{"compound": "MgSn", "space_group": "Pm-3m", "system": "on the lattice of InSn", "method": "HSE03", "DOS near E_F (about ±0.2 eV) [states/eV per atom]": 0.457}
{"compound": "LaZnAsN", "space_group": "R3m", "method": "HSE06", "DOS near E_F (about ±0.2 eV) [states/eV per atom]": 0.391, "mean Fermi speed [10⁵ m/s]": 4.816}
{"compound": "LaCuAl5", "space_group": "P4/mmm", "method": "LDA", "DOS near E_F (about ±0.2 eV) [states/eV per atom]": 0.376}
{"compound": "HgGa₇", "space_group": "Fm-3m", "method": "HSE06", "remark": "doubtful: the k-mesh, or the interpolation on it, may be too coarse", "DOS near E_F (about ±0.2 eV) [states/eV per atom]": 0.276}
{"compound": "MgLaPt2P2", "space_group": "P-3m1", "system": "on the lattice of MgLaNi2P2", "method": "PBEsol", "DOS near E_F (about ±0.2 eV) [states/eV per atom]": 0.362}
{"compound": "HfIr₂Ga", "space_group": "I4/mmm", "method": "LDA", "DOS near E_F (about ±0.2 eV) [states/eV per atom]": 0.226, "mean Fermi speed [10⁵ m/s]": 8.801}
{"compound": "Ta₃W₂Ru", "space_group": "P4/mmm", "method": "SOGGA11", "DOS near E_F (about ±0.2 eV) [states/eV per atom]": 0.544}
{"compound": "SrInN", "space_group": "P4/nmm", "method": "HSE06", "DOS near E_F (about ±0.2 eV) [states/eV per atom]": 0.135, "G_H [GPa]": 36.92, "modulus of elasticity (Hill average) [GPa]": 92.84, "C11 [GPa]": 95.08, "C12 [GPa]": 44.37, "C13 [GPa]": 36.78}
{"compound": "alpha-Ti", "space_group": "P63/mmc", "method": "SCAN", "DOS near E_F (about ±0.2 eV) [states/eV per atom]": 0.955, "mean Fermi speed [10⁵ m/s]": 3.087}
{"compound": "HfZrMo2", "space_group": "Fm-3m", "method": "MGGAC", "remark": "doubtful: the average over energy may be far from the value at the Fermi level itself, and can even change the other way", "DOS near E_F (about ±0.2 eV) [states/eV per atom]": 1.702}
{"compound": "Hf₂MoFe", "space_group": "Fm-3m", "method": "HSEsol", "DOS near E_F (about ±0.2 eV) [states/eV per atom]": 1.061, "G_H [GPa]": 65.45, "modulus of elasticity (Hill average) [GPa]": 174.8, "C11 [GPa]": 333.0, "C12 [GPa]": 98.36, "C44 [GPa]": 43.34}
{"compound": "TaAl₄", "space_group": "I4/m", "method": "HISS+SOC", "DOS near E_F (about ±0.2 eV) [states/eV per atom]": 0.400}
{"compound": "TiMoAlN", "space_group": "P-6m2", "method": "MS2", "DOS near E_F (about ±0.2 eV) [states/eV per atom]": 0.504}
{"compound": "CaCo₂SiSn", "space_group": "I4mm", "method": "r²SCAN", "DOS near E_F (about ±0.2 eV) [states/eV per atom]": 0.372}
{"compound": "Sr₃Ga₂SnSi", "space_group": "Imm2", "system": "shear strain of +2.25% between the [001] and [100] directions", "method": "PBEsol", "DOS near E_F (about ±0.2 eV) [states/eV per atom]": 0.309, "strain energy [meV atom⁻¹]": 1.237, "shear stress [GPa]": 0.631}
{"compound": "TiPt₂S₃Se₃", "space_group": "P3m1", "system": "under biaxial strain of -4.5% in the (0001) plane, other dimensions fixed", "method": "optB88-vdW", "DOS near E_F (about ±0.2 eV) [states/eV per atom]": 0.146, "strain energy [meV atom⁻¹]": 52.72, "average in-plane normal stress (+ tensile, − compressive) [GPa]": -9.489}
{"compound": "MoTaW₄", "space_group": "Cmmm", "method": "LDA", "DOS near E_F (about ±0.2 eV) [states/eV per atom]": 0.413}
{"compound": "Rh₂Ni₃", "space_group": "Immm", "system": "-1% isotropic strain within the (100) plane", "method": "PBEsol", "DOS near E_F (about ±0.2 eV) [states/eV per atom]": 1.887, "largest local spin magnetic moment μ_spin [μB]": 0.000, "strain energy [meV atom⁻¹]": 1.973}
{"compound": "ZnAu₂Al", "space_group": "P4/mmm", "method": "LDA", "DOS near E_F (about ±0.2 eV) [states/eV per atom]": 0.232, "mean Fermi speed [10⁵ m/s]": 11.87}
{"compound": "LaCoNiP₂", "space_group": "I-4m2", "system": "under biaxial strain of +2% in the (001) plane, other dimensions fixed", "method": "HSE06", "DOS near E_F (about ±0.2 eV) [states/eV per atom]": 0.325, "near-E_F spin polarization [%]": -2.76, "largest local spin magnetic moment μ_spin [μB]": 1.821, "strain energy [meV atom⁻¹]": 10.81, "average in-plane normal stress (+ tensile, − compressive) [GPa]": 5.100}
{"compound": "Sr₂Ir₂AlSi", "space_group": "P4mm", "method": "PBEsol", "DOS near E_F (about ±0.2 eV) [states/eV per atom]": 0.487, "G_H [GPa]": 39.88, "modulus of elasticity (Hill average) [GPa]": 94.65, "C11 [GPa]": 165.6, "C12 [GPa]": 50.31, "C13 [GPa]": 23.61}
{"compound": "AuAg₄In₃", "space_group": "P-6m2", "method": "MS-B86bl", "remark": "doubtful", "DOS near E_F (about ±0.2 eV) [states/eV per atom]": 0.349}
{"compound": "Pd₃AgCu₂", "space_group": "P-3m1", "method": "HSEsol+SOC", "DOS near E_F (about ±0.2 eV) [states/eV per atom]": 0.328}
{"compound": "Ti3Au", "space_group": "P4/mmm", "system": "on the lattice of Ti3Cu", "method": "HSE06", "DOS near E_F (about ±0.2 eV) [states/eV per atom]": 0.644, "mean Fermi speed [10⁵ m/s]": 2.955}
{"compound": "Ti2SnS5Se", "space_group": "P3m1", "method": "r2SCAN+D3(BJ)", "DOS near E_F (about ±0.2 eV) [states/eV per atom]": 0.091}
{"compound": "Ni₂SnSb", "space_group": "P-6m2", "method": "r²SCAN", "DOS near E_F (about ±0.2 eV) [states/eV per atom]": 0.474, "mean Fermi speed [10⁵ m/s]": 6.796, "orientationally averaged unscreened plasma frequency [eV]": 6.365, "ω_p (basal plane) [eV]": 6.991, "unscreened plasma frequency along c [eV]": 4.877, "direction-averaged ρλ [10⁻¹⁶ Ω m²]": 9.614}
{"compound": "Cr₄Ru", "space_group": "I4/m", "system": "-2% isotropic strain within the (001) plane", "method": "revTPSS", "DOS near E_F (about ±0.2 eV) [states/eV per atom]": 1.115}
{"compound": "YCuAl₅", "space_group": "P4/mmm", "method": "WC", "DOS near E_F (about ±0.2 eV) [states/eV per atom]": 0.325}
{"compound": "Ba3MgO", "space_group": "Pm-3m", "method": "PBEsol", "DOS near E_F (about ±0.2 eV) [states/eV per atom]": 1.016, "G_H [GPa]": 12.90, "modulus of elasticity (Hill average) [GPa]": 33.79, "C11 [GPa]": 38.46, "C12 [GPa]": 25.13, "C44 [GPa]": 20.04}
{"compound": "Ti₄ZnCoN₂", "space_group": "Amm2", "system": "+2.4% isotropic strain within the (010) plane", "method": "r²SCAN", "DOS near E_F (about ±0.2 eV) [states/eV per atom]": 0.600, "strain energy [meV atom⁻¹]": 17.34, "average in-plane normal stress (+ tensile, − compressive) [GPa]": 9.216}
{"compound": "NbCoPdSi₂", "space_group": "I-4m2", "method": "r2SCAN+rVV10", "DOS near E_F (about ±0.2 eV) [states/eV per atom]": 0.446, "near-E_F spin polarization [%]": -10.46, "largest local spin magnetic moment μ_spin [μB]": 1.006}
{"compound": "MnFeB₂", "space_group": "Amm2", "system": "+1.5% isotropic strain within the (001) plane", "method": "LDA", "DOS near E_F (about ±0.2 eV) [states/eV per atom]": 0.653, "mean Fermi speed [10⁵ m/s]": 2.696, "near-E_F spin polarization [%]": -24.00, "largest local spin magnetic moment μ_spin [μB]": 1.764}